Calculated properties

| Formula | Space group | Theory | Result |
|---|---|---|---|
| AuCrTe2 | R-3m | r2SCAN+rVV10 | field gradient Vzz (Au) -42.5 ×10²¹ V/m²; field gradient's asymmetry (Au) 0.00; quadrupole coupling size (Au) 562 MHz; highest NQR line (Au) 281 MHz |
| KHgCoCl5 | C2/c | r2SCAN+U+rVV10 | field gradient Vzz (Hg) -22.2 ×10²¹ V/m²; field gradient's asymmetry (Hg) 0.27 |
| SrOsO4 | Pbcm | r2SCAN meta-GGA | field gradient Vzz (Os) -44.3 ×10²¹ V/m²; field gradient's asymmetry (Os) 0.71 |
| HfPd6Au | P4/mmm | r2SCAN meta-GGA | field gradient Vzz (Hf) -9.03 ×10²¹ V/m²; quadrupole coupling size (Hf) 736 MHz; highest NQR line (Hf) 158 MHz; field gradient Vzz (Au) 1.69 ×10²¹ V/m²; field gradient's asymmetry (Au) 0.00 |
| VCoNiPt | Pmmm | r2SCAN meta-GGA | field gradient Vzz (Pt) 5.18 ×10²¹ V/m²; field gradient's asymmetry (Pt) 0.81 |
| SrRuIrSi2 | I-4m2 | r2SCAN meta-GGA | field gradient Vzz (Ru) 3.83 ×10²¹ V/m² |
| AuGeSb2 | I-42d | r2SCAN+rVV10 | field gradient Vzz (Au) 8.22 ×10²¹ V/m²; field gradient's asymmetry (Au) 0.00; quadrupole coupling size (Au) 109 MHz; highest NQR line (Au) 54.4 MHz |
| Sr2IrZn2 | C2/m | r2SCAN meta-GGA | field gradient Vzz (Ir) 13.2 ×10²¹ V/m²; field gradient's asymmetry (Ir) 0.65; quadrupole coupling size (Ir) 260 MHz; highest NQR line (Ir) 139 MHz |
| Ta5Nb6Au | Immm | r2SCAN meta-GGA | field gradient Vzz (Au) -2.51 ×10²¹ V/m²; field gradient's asymmetry (Au) 0.94; quadrupole coupling size (Au) 33.2 MHz; highest NQR line (Au) 18.9 MHz |
| RuIr2 | Immm | r2SCAN meta-GGA | field gradient Vzz (Ru) -0.48 ×10²¹ V/m²; field gradient's asymmetry (Ru) 0.00; quadrupole coupling size (Ru) 5.32 MHz; highest NQR line (Ru) 1.59 MHz; field gradient Vzz (Ir) 0.73 ×10²¹ V/m²; field gradient's asymmetry (Ir) 0.28 |
| Sc3IrGe3 | Cmcm | r2SCAN meta-GGA | field gradient Vzz (Ir) 9.79 ×10²¹ V/m²; field gradient's asymmetry (Ir) 0.53; quadrupole coupling size (Ir) 193 MHz; highest NQR line (Ir) 101 MHz |
| RbCuIrCl6 | C2 | r2SCAN+rVV10 | field gradient Vzz (Ir) 3.90 ×10²¹ V/m²; field gradient's asymmetry (Ir) 0.77; quadrupole coupling size (Ir) 77.0 MHz; highest NQR line (Ir) 42.2 MHz |